First-principles data

Q: What does r²SCAN ΔSCF on r²SCAN+rVV10 geometries give for a surface Al atom (bonded to 5 O, and to F of the adsorbate; 3.3 Å below the adsorbate-free surface's top heavy atom) beside reacted ClF3 (split into ClFO (with O from the slab, with no bond to the surface) and 2 × F (on Al)) on a-Al₂O₃ with OH coverage of 7.2 nm⁻² (coverage = 0.90/nm2) (remark: its lab check passed, but had no case like this; one small patch, and a learned potential made the glass; the surface is metastable, as it has a lower form; its calibration, in a metal, may not carry over; other products may be lower)?
A: The BE(Al 2p3/2) relative to E_vac of the surface prior to adsorption (single-line experimental calibration) is 79.16 eV.